Calculated properties

Calculations on the band of the bend of OH bonded to Si (mixed with the Si-O stretch of OH bonded to Si; motion of the slab's own bonds; 2 modes per cell) at the reacting site after the step O-HfI3* + H → O-HfI2* + HI (earlier: HfI4 binds at O-H and loses I as HI) on α-cristobalite SiO2(101) with 4.9 single silanols per nm² (1.6 nm² cell) with GGA-PBEsol (remark: not checked against measurements; the product may have lower forms) yield an infrared band strength per cell for out-of-plane polarisation of 46 km/mol. With RPBE//rev-vdW-DF2, we obtain for the decomposition of surface-bound SiH2F2 to surface-bound SiHF2 and hydrogen adatom on Rh(100) (remark: it probably has a faster way to split; no saddle was found on the path; a reactant or product has no intact minimum) a barrier along the proposed path, relative to the gas-phase reactant of 0.12 eV. Calculations on Zr on La's site next to interstitial H in hexagonal La2O3 (P-3m1) (charge +1, spin 1/2, about C1 symmetry, nucleus: Zr with 5 O at 2.05 to 2.22 Å and 1 H at 2.42 Å, part of the defect, 2.42 Å from the atom with the most spin) with HSE (remark: not checked against measurements; this charge is never the stable one) yield an e²qQ/h (⁹¹Zr) of -47.9 MHz and a quadrupole asymmetry parameter of 0.20. Calculations on the complex formed by a substitutional Zr impurity at the Al site and a substitutional N impurity at the O site in alpha-alumina (#167) (charge -1, spin 1/2, about C1 symmetry, nucleus: Zr with 1 N at 2.06 Å and 5 O at 2.07 to 2.22 Å, part of the defect and with the most spin) with HSE (remark: hardly checked against measurements for such a metal; much of the isotropic part may be the PAW potential's error; the isotropic part is numerically unsure by about 3 MHz; the orbital term is left out, and may be large; the isotropic part lacks core polarization) yield a ⁹¹Zr isotropic hyperfine coupling constant of 137 MHz. With r²SCAN, we obtain for a substitutional Os impurity at the Al site in aluminum nitride (AlN) (net magnetization 2 μB (q = -1), 3 μB (q = -2)) (remark: one vibration describes it poorly; such values missed their lab check) a SHR in charge state -1, from the geometry of charge state -2 of 59, an accepting-mode phonon energy ħΩ for charge state -1, along the -1/-2 configuration coordinate of 12 meV, a SHR in charge state -2, from the geometry of charge state -1 of 72 and an accepting-mode phonon energy ħΩ for charge state -2, along the -1/-2 configuration coordinate of 16 meV. Calculations on HF2⁻-induced cleavage of the Sn-O bond in the Sn(CH3)2(OH)-OSn(OH)2CH3 cluster model of a tin-oxo resist, in aqueous solution (3 additional explicit water molecules, 1 M etchant, pathway in which the metal first binds the incoming group) with PBE0-D3(BJ)/SMD//B3LYP-D4 (remark: this method missed its lab check; no saddle was found, so a constrained structure stands in for it; includes the metal's uptake of water; the metal may hold too few waters; forms with a further bridge, which can be much lower, were left out) yield a ΔG‡(TS2) with respect to the separated reactants for Sn–F bond formation at 25 °C of 2.2 kJ mol⁻¹ and a fourth transition-state free energy with respect to infinitely separated reactants (tin–oxygen bond cleavage, 25 °C) of 7.8 kJ mol⁻¹. With B3LYP-D4/C-PCM, we obtain for the aqueous cleavage of the Ge-Ge bond of Ge(GeH3)(OH)2-GeH3 (a cluster model of germanium) by water (6 further explicit waters, in pure water, direct path with no adduct) (remark: this method missed its lab check; ωB97M-V's barriers for Ge and SiGe are far above those from measured etch rates) a ΔG at 25 °C from the lower to the upper of the two points defining the ωB97M-V barrier of 132.5 kJ mol⁻¹. Calculations on the complex formed by interstitial H and a substitutional Si impurity at the Zr site in baddeleyite (zirconia) (charge 0, spin 1/2, about C1 symmetry, nucleus: Zr with 7 O at 2.04 to 2.27 Å, 3.37 Å from the atom with the most spin) with DD-PBE0 on HSE06 geometries (remark: this charge is never the stable one; the isotropic part lacks core polarization) yield an anisotropic component (A∥ − A_iso)/2 of the ⁹¹Zr hyperfine tensor of -1.13 MHz. With r2SCAN with half a core hole, we obtain for an O atom (neighbours Ga at 1.82 Å (which has 4 O), Ga at 1.93 Å (4 O), In at 2.08 Å (5 O); 2.7 Å from the defect) at an O vacancy (charge +2; the missing O was bonded to 2 In and 1 Ga; nearest metals In at 2.0 Å, In at 2.4 Å, Ga at 2.6 Å, Ga at 3.0 Å and Ga at 3.4 Å) in amorphous In-Ga-Zn oxide (In:Ga:Zn = 3:2:1) (1 eV broadening, energy scale calibrated to ZnO's measured peak) (remark: not checked against measurements; a learned potential made the glass) a σ_peak (O K-edge absorption, 1st of 2 peaks) of 1.07 Mb and an oxygen K-edge photoabsorption cross section at peak 2 of 2 of 1.25 Mb. With binary-encounter-Bethe (BEB) theory on G0W0 levels//ωB97X-D3(BJ), we obtain for gaseous Mo(acac)3 (name: tris(acetylacetonato)molybdenum) (remark: not checked against measurements) a maximum of the total ionization cross section σ_ion(E) for electron collisions of 55.8 Å² and an electron impact energy at maximum σ_ion of 77 eV. With r2SCAN-D4//ωB97X-D3(BJ), we obtain for the reactant complex of the gas-phase abstraction Co(tmeda)Cl2 + CH3 → Co(CH3N(CH2)CH2CH2N(CH3)CH3)Cl2 + CH4 (triplet; tmeda: tetramethylethylenediamine) (remark: not checked against measurements; spin-contaminated) an enthalpy relative to the separated reactants at 298 K of -69.5 kJ mol⁻¹. Calculations on a Ga atom (bonded to 5 O; 3.82 Å from the defect) at an O vacancy holding one H (charge +1; as H on metal; the missing O was bonded to 3 Ga; nearest metals Ga at 1.9 Å, Ga at 2.1 Å, Ga at 2.4 Å, Ga at 3.4 Å and Ga at 3.6 Å) in amorphous ternary oxide containing indium and gallium in a mole ratio of 1 to 5 with r²SCAN (remark: not checked against measurements; a learned potential made the glass; includes a lasting rearrangement of the glass; without the cell's charged background, about 0.2 eV higher per unit of positive charge; with the core hole its sign may differ) yield an initial-state Ga 1s core-level binding energy shift relative to the Ga average in the defect-free film of 0.04 eV and a Ga 1s BE shift (initial state only, same atom, defective minus pristine) of 0.15 eV. Calculations on the Ga_Si defect near the interface of SiO2 with the polar faces of Al0.25Ga0.75N (interface 1, a-SiO2 on the metal face of Al0.25Ga0.75N(0001), 1.8 Å into the SiO2, site coordinated by 4 O) with HSE (remark: one site in one model; shallow levels aren't counted) yield a stable charge state at the VBM of Al0.25Ga0.75N of 1 e and a stable defect charge state at EF = EC of Al0.25Ga0.75N of -1 e. Calculations on N2H4 adsorbed on Ru(0001) precovered with 2.0 tmm per nm² (1.02 nm² cell, tmm: trimethylenemethane) with RPBE//rev-vdW-DF2 (remark: the same calculation in rev-vdW-DF2 missed its lab check on clean surfaces) yield an adsorption energy, with more negative values meaning stronger binding of -0.27 eV and an adsorption energy difference from the bare surface (positive if weaker) of 0.52 eV. Calculations on the reaction (CH3)2NNH2* → N(CH3)2* + NH2* on Mo(110) precovered with 4.5 N(CH3)2 per nm² (1.12 nm² cell) with RPBE//rev-vdW-DF2 (remark: the layer rearranges into a higher form than its reference, and a lower one may exist; only an estimate, as no saddle converged) yield a change in apparent activation energy relative to the clean surface, both measured from the gas phase of 1.83 eV. With harmonic transition-state theory on RPBE//rev-vdW-DF2, we obtain for Ta(CH3)3Cl2* → Ta(CH3)2Cl2* + CH3* on Si-terminated TaSi2(10-12) with 6.5 CH3 nm⁻² preadsorbed (slab cell with a surface area of 1.53 nm²) (remark: the surface itself rearranges; the layer rearranges into a higher form than its reference, and a lower one may exist; may be too fast, as any rise to the separated fragments isn't counted) a log10 of the reactive sticking coefficient at 300 °C, neglecting site blocking by the layer of -45.2. With r²SCAN, we obtain for a pair of substitutional Ta and P atoms on the Cu sublattice of cubic copper (Cu) (#225) (108-site cell, d_pair = 3.59 Å, site-to-site distance 3.57 Å, 4 host neighbors in common) a relaxation volume change ΔV_rel on pairing of 0.4 Å³, a largest shift in position of any host atom of 0.07 Å, a Bader charge on Ta of 1.15 e, a d_min(Ta-Cu) of 2.58 Å, a displacement of Ta from the ideal lattice site of 0.03 Å and a Bader charge on P of -0.55 e. With r2SCAN with a full core hole, we obtain for an O atom (neighbours Ga at 1.84 Å (which has 4 O), Ga at 1.94 Å (5 O), Zn at 2.03 Å (5 O), Zn at 2.15 Å (5 O)) in amorphous ternary oxide containing gallium and zinc in a mole ratio of 2 to 1 (quenched sample no. 2, free of defects, convolved with a 1 eV broadening function, energies calibrated on the observed peak of ZnO) (remark: not checked against measurements; a learned potential made the glass) a σ_peak (O K-edge absorption, 1st of 3 peaks) of 1.19 Mb, an oxygen K-edge photoabsorption cross section at peak 2 of 3 of 0.90 Mb and a photoabsorption cross-section σ at the 3rd of 3 O K-edge peaks of 0.71 Mb. Calculations on Ca-substituted wurtzite ZnO (50% cation-site substitution) (0 GPa, Zn24Ca24O48 quasirandom supercell, single configuration) with r²SCAN (remark: the same calculation in r2SCAN+rVV10 missed its lab check) yield an optical dielectric constant normal to the c-axis of 3.60 and a high-frequency dielectric constant parallel to the c axis of 3.60. Calculations on a substitutional Ag impurity at the In site in bixbyite indium oxide (#206) (In site with O coordination number 6 and average bond distance 2.18 Å, supercell moment 1 μB for charge +1, 0 μB for charge 0, metastable atomic arrangement for charge 0) with DD-r2SCAN (remark: a lower electronic state was found; such values missed their lab check) yield a ΔE_rel at q = +1, initial geometry q = 0 of 0.85 eV, a SHR in charge state +1, from the geometry of charge state 0 of 21, an accepting-mode phonon energy ħΩ for charge state +1, along the +1/0 configuration coordinate of 34 meV, a ΔE_rel at q = 0, initial geometry q = +1 of 0.96 eV, a SHR in charge state 0, from the geometry of charge state +1 of 27 and an accepting-mode phonon energy ħΩ for charge state 0, along the +1/0 configuration coordinate of 31 meV. Calculations on an O atom (bonded to 3 Ga; 2.98 Å from the defect) at interstitial H (charge -1; as a hydroxyl; nearest metals Ga at 2.4 Å, Ga at 2.6 Å, Ga at 2.8 Å, Ga at 2.8 Å and Ga at 2.9 Å) in amorphous Ga2O3 with r²SCAN (remark: such values missed their lab check; a learned potential made the glass; metals trap two of the electrons) yield a C_Q (e²qQ/h) of ¹⁷O of 6.30 MHz and a η (EFG) of 0.70. Calculations on a Ga atom (with a share of the trapped electrons; neighbours O at 1.86, 1.92 and 2.08 Å; nearest metal Zn at 2.40 Å; 2.67 Å from the defect) at an O vacancy holding one H (charge -1; as H on metal; the missing O was bonded to 3 In and 1 Ga; nearest metals In at 2.2 Å, In at 2.6 Å, Ga at 2.7 Å, In at 2.8 Å and In at 3.3 Å) in non-crystalline In–Ga–Zn oxide with [In]:[Ga]:[Zn] = 5:1:6 with r2SCAN ΔSCF (remark: not checked against measurements; a learned potential made the glass; it may ionize in a larger cell; metals trap two of the electrons, and in HSE06 such forms are almost never as stable as charge +1; without the cell's charged background, about 0.2 eV higher per unit of positive charge) yield an EB(Ga 2p) − ⟨EB(Ga 2p, defect-free film)⟩ of -0.76 eV. Calculations on Fe on In's site in zinc-blende InP (F-43m) (charge -1, spin 2, about D2d symmetry, nucleus: In with 4 P at 2.54 to 2.57 Å, 4.12 Å from the atom with the most spin, mean of 4 alike) with r2SCAN on HSE06 geometries yield a spin density integrated over the atom's Voronoi cell of 0.016 electrons. With r2SCAN on HSE06 geometries, we obtain for interstitial O next to interstitial O in cubic Y2O3 (Ia-3) (charge +1, spin 1/2, about C1 symmetry, nucleus: O with 1 O at 1.46 Å and 3 Y at 2.23 to 2.43 Å, part of the defect, 2.72 Å from the atom with the most spin) an electric quadrupole interaction constant eQV_zz/h of O-17 of -17.9 MHz and a spin density integrated over the atom's Voronoi cell of 0.007 electrons.